When monoclinic Ba2CaLi4P4Sr (space group C2/m) ([100] axis strained uniaxially by -1.5%) is calculated with DFT-HSE06, the volume per atom is 22.6 Å³/atom.